a free-standing Hf₀.₅Zr₀.₅O₂ slab (parent phase: antipolar orthorhombic Pbca, orientation: (011), cation layers: 3) (hkl relative to a 10.0 Å × 5.2 Å × 5.1 Å cell, alternating Hf and Zr cation planes, unpassivated) was studied in r²SCAN+rVV10 (remark: not checked against measurements; the film left that phase as it relaxed, and what it became depends on the search), where its avg. cation Bader charge, cation layer no. 1 from surface, avg. of both faces equals 2.62 e and its avg. cation Bader charge, cation layer no. 2 from surface, avg. of both faces equals 2.58 e.